SrCl2 [Pnma] was studied in r2SCAN+rVV10, where its calculated band gap Eg equals 6.01 eV. When SrCl2 (Fm-3m) is measured, the band gap is 7.5 eV. LiMgSb [P6_3mc, hexagonal] was studied in r²SCAN, where its calculated band gap Eg equals 1.51 eV.